Simulation summary

Q: What does PBEsol ΔSCF on r2SCAN+rVV10 geometries give for a surface Hf atom (bonded to 4 O and 2 F, and to F of the adsorbate; 0.8 Å below the adsorbate-free surface's top heavy atom) beside reacted NF3 (split into NO (with O from the slab, with no bond to the surface) and 3 × F (on Hf)) on fluorinated (001)-oriented m-HfO2 slab with 7.6 bridge-bonded F atoms per nm² (surface coverage 0.95 nm⁻²) (remark: its lab check passed, but had no case like this; one of several forms of this termination; the surface is metastable, as it has a lower form; its calibration, in a metal, may not carry over; other products may be lower; less sure for a transition metal in a compound)?
A: The BE(Hf 4f7/2) relative to E_vac of the surface prior to adsorption (single-line experimental calibration) is 22.19 eV.